[PBEsol + non-self-consistent spin-orbit coupling on rescaled r2SCAN geometries] WC in P6̄m2, isolated 1.28 nm thick (0001) slab, 9-atomic-layer slab, W termination on both surfaces, ordered H overlayer adsorbed on the upper one at a coverage of 6.8 atoms/nm², 300 K, current ∥ [112̄0] (remark: not checked against measurements): Sharvin conductance per unit width with E_F shifted by -0.2 eV = 6.90 G₀/nm, Sharvin conductance per unit width with E_F shifted by -0.1 eV = 6.76 G₀/nm, Sharvin conductance per unit width with E_F shifted by +0.1 eV = 7.00 G₀/nm, Sharvin conductance per unit width with E_F shifted by +0.2 eV = 7.00 G₀/nm
[RPBE on rescaled r2SCAN geometries] CoSi2 in Fm-3m, free-standing 1.13 nm thick (110) film, 6 atomic layers, with 5 Cl atoms/nm² adsorbed in an ordered layer on the top face, 300 K, current along [1-10] (remark: not checked against measurements): Sharvin conductance per unit width with E_F shifted by -0.2 eV = 6.99 G₀/nm, Sharvin conductance per unit width with E_F shifted by -0.1 eV = 7.45 G₀/nm, Sharvin conductance per unit width with E_F shifted by +0.1 eV = 8.92 G₀/nm, Sharvin conductance per unit width with E_F shifted by +0.2 eV = 9.08 G₀/nm